r2SCAN+rVV10 gives the band of the antisymmetric Hf-O stretch of OH bonded to Hf (one mode per cell) at the reacting site before the step Hf-O-H* + Hf(NMe2)4 → Hf-O-Hf(NMe2)3* + HNMe2 (earlier: HfCl4 binds at O-H and loses Cl as HCl, then H2O replaces the grafted group's Cl with OH, releasing HCl (three times)) on hydroxylated (101) face of α-cristobalite SiO2 with 4.9 OH nm⁻² present as single silanols (slab model with a cell area of 1.6 nm²) a ⟨d⟩ of the stretching bonds of 2.026 Å and a bond-projected interatomic force constant in Cartesian coordinates of 14.5 eV/Å².